Calculated properties

CsO3 [P21] (on the lattice of RbO3) was studied in GGA-PBEsol (remark: without LO-TO splitting), where its highest optical phonon frequency at Γ equals 1072 cm-1. Within r²SCAN, CuF3 [P6322] (-2% biaxial strain in the (10-10) plane) is found to have a lowest Γ-point phonon frequency excluding acoustic modes (imaginary reported as negative) of 167.4 cm-1.